Simulation summary

With DD-RSH-CAM, we obtain for silicon at an interstitial site in ordered Ga0.5Al0.5Sb [P-4m2] (an ordered alloy) a Si–Ga nearest-neighbour bond length for charge 0 of 2.35 Å, a Si–Ga nearest-neighbour bond length for charge -1 of 2.37 Å and a Si–Ga nearest-neighbour bond length for charge -2 of 2.34 Å.